[r²SCAN] trigonal In2NAs (P3m1, No. 156), +3% biaxial strain in the (10-10) plane: density of states within about 0.2 eV of the Fermi energy = 0.178 states/eV per atom, directionally averaged bare plasma frequency = 2.122 eV, ρ0λ averaged over transport directions = 52.59 10⁻¹⁶ Ω m², strain energy = 16.13 meV atom⁻¹, direction-averaged in-plane stress σip (positive for tension) = 3.848 GPa
[r²SCAN] rhombohedral CoPt3Al4 (R3, No. 146), at 3 GPa: density of states within about 0.2 eV of the Fermi energy = 0.576 states/eV per atom
[r2SCAN+SOC] trigonal SrMgAg2In2 (P-3m1, No. 164), +3% shear strain between [1-100] and [0001]: density of states within about 0.2 eV of the Fermi energy = 0.394 states/eV per atom, strain energy = 1.168 meV atom⁻¹, shear stress τ = 0.515 GPa
[rev-vdW-DF2] hexagonal Sc3AlC (P63/mmc, No. 194): density of states within about 0.2 eV of the Fermi energy = 0.313 states/eV per atom
[GGA-PBEsol] rhombohedral PtAl4Si (R-3m, No. 166): density of states within about 0.2 eV of the Fermi energy = 0.307 states/eV per atom, modulus of rigidity (Hill average) = 42.92 GPa, Young's modulus (Voigt–Reuss–Hill average) = 113.5 GPa, elastic constant C11 = 164.5 GPa, elastic constant C12 = 99.18 GPa, elastic constant C13 = 61.60 GPa
[r²SCAN] orthorhombic TiVGaAl (Pmmm, No. 47): density of states within about 0.2 eV of the Fermi energy = 0.610 states/eV per atom, Fermi velocity averaged over the Fermi surface = 4.260 10⁵ m/s
[vdW-DF-cx] tetragonal RuPt (P4/mmm, No. 123), +4.5% shear strain between [100] and [001]: density of states within about 0.2 eV of the Fermi energy = 1.415 states/eV per atom, Fermi velocity averaged over the Fermi surface = 4.762 10⁵ m/s, strain energy = 19.26 meV atom⁻¹, shear stress τ = 9.568 GPa
[GGA-PBEsol] rhombohedral IrPt (R-3m, No. 166): density of states within about 0.2 eV of the Fermi energy = 1.313 states/eV per atom, Fermi velocity averaged over the Fermi surface = 4.921 10⁵ m/s, directionally averaged bare plasma frequency = 8.540 eV, bare in-plane plasma frequency ωp,ab = 8.315 eV, c-axis Drude plasma frequency = 8.973 eV, ρ0λ averaged over transport directions = 4.192 10⁻¹⁶ Ω m²
[N12] CaZnSi (C2/m): density of states within about 0.2 eV of the Fermi energy = 0.316 states/eV per atom
[LAK] SrCaAu2Ga2 (P-3m1), -0.75% uniaxial strain along [1-100]: density of states within about 0.2 eV of the Fermi energy = 0.484 states/eV per atom
[r2SCAN+rVV10] rhombohedral BiSbAs2 (R3m, No. 160): density of states within about 0.2 eV of the Fermi energy = 0.159 states/eV per atom
[vdW-DF-cx] trigonal HfZrSnC (P-3m1, No. 164): density of states within about 0.2 eV of the Fermi energy = 0.378 states/eV per atom
[r²SCAN] triclinic CuIn (P-1, No. 2), on the lattice of AuIn: density of states within about 0.2 eV of the Fermi energy = 0.330 states/eV per atom, Fermi velocity averaged over the Fermi surface = 10.09 10⁵ m/s
[LDA] hexagonal Sc3RhAl3Sn2 (P-62m, No. 189): density of states within about 0.2 eV of the Fermi energy = 0.321 states/eV per atom
[WC] Zr4AuCu (Cmmm): density of states within about 0.2 eV of the Fermi energy = 0.646 states/eV per atom
[HSE12] tetragonal Sn4CGe3 (P-4m2, No. 115): density of states within about 0.2 eV of the Fermi energy = 0.019 states/eV per atom
[LDA] cubic HfZr3C (Pm-3m, No. 221), on the lattice of HfZr3O: density of states within about 0.2 eV of the Fermi energy = 1.073 states/eV per atom
[HSE06] LaAg2Pt3 (Cmmm), on the lattice of LaRh2Pt3: density of states within about 0.2 eV of the Fermi energy = 0.333 states/eV per atom
[rev-vdW-DF2] hexagonal Cs3AgTe (P63/m, No. 176) (remark: doubtful): density of states within about 0.2 eV of the Fermi energy = 0.364 states/eV per atom
[WC] hexagonal AuIn (P63/mmc, No. 194): density of states within about 0.2 eV of the Fermi energy = 0.410 states/eV per atom, Fermi velocity averaged over the Fermi surface = 10.31 10⁵ m/s
[optB88-vdW] tetragonal VRuSi (I4mm, No. 107): density of states within about 0.2 eV of the Fermi energy = 0.647 states/eV per atom, Fermi velocity averaged over the Fermi surface = 3.348 10⁵ m/s
[GGA-PBEsol] orthorhombic Zr4AgAl3 (Pmmm, No. 47): density of states within about 0.2 eV of the Fermi energy = 0.772 states/eV per atom, modulus of rigidity (Hill average) = 40.83 GPa, Young's modulus (Voigt–Reuss–Hill average) = 109.2 GPa, polycrystalline Poisson's ratio ν (Hill average) = 0.337, polycrystalline longitudinal sound velocity = 5.226 km s⁻¹, polycrystalline transverse sound velocity = 2.590 km s⁻¹
[LDA] rhombohedral BaAg2Al (R-3m, No. 166), on the lattice of BaCu2Al: density of states within about 0.2 eV of the Fermi energy = 0.494 states/eV per atom, Fermi velocity averaged over the Fermi surface = 6.242 10⁵ m/s
[vdW-DF-C09] Hf2ZnN (R-3m): density of states within about 0.2 eV of the Fermi energy = 0.418 states/eV per atom, Fermi velocity averaged over the Fermi surface = 4.488 10⁵ m/s